Computed values

Ba2Fe4P3Br3 in Amm2, #38 | GGA-PBEsol | ΔHf -0.66 eV/atom
Co3Fe in P-6m2, #187 | r²SCAN (remark: doubtful: it includes the strain energy of another functional's geometry) | ΔHf 0.05 eV/atom
ordered NiSi0.25Ge0.75 in Pm, #6 | DFT-LDA | ΔHf -0.44 eV/atom
CoNi3Si8 in R-3m, #166 | PET-OMat-S (machine-learned potential) | ΔHf -0.39 eV/atom
MgZrInC in P-6m2, #187 | LAK (remark: doubtful: it includes the strain energy of another functional's geometry) | ΔHf -0.33 eV/atom
Pt4Pd3NiSi8 in Pm, #6 | GGA-PBEsol | ΔHf -0.68 eV/atom
SrCaTi2O6 in Cmcm, #63 | LAK | ΔHf -3.49 eV/atom
AlB3N4 in P-6m2, #187 | PBE+D3(BJ) (remark: doubtful) | ΔHf -0.54 eV/atom
stishovite (SiO2) in P42/mnm | r2SCAN+D4 (remark: doubtful: it includes the strain energy of another functional's geometry) | ΔHf -2.97 eV/atom; vs measured: formation enthalpy = -874.4 kJ/mol, or -3.0207 eV/atom (stishovite, 298 K)
ScNi6Si6 in P6/mmm, #191 | GGA-PBE | ΔHf -0.57 eV/atom
Pt2Ni6GeSi7 in Pm | r²SCAN | ΔHf -0.49 eV/atom
Tl2BiSbTe4 in C2/m, #12 | GGA-PBEsol (remark: doubtful: it includes the strain energy of another functional's geometry) | ΔHf -0.22 eV/atom
CaCuS2 in P4/mmm, #123 | GGA-PBEsol | ΔHf -1.05 eV/atom
IrCu in P-6m2, #187 | GGA-PBE | ΔHf 0.14 eV/atom
Ni4InGaSn2 in Pmmm, #47 | r²SCAN (remark: doubtful: it includes the strain energy of another functional's geometry) | ΔHf -0.09 eV/atom
Zn6S2SeTe3 in Cm, #8 | DFT-LDA | ΔHf -0.56 eV/atom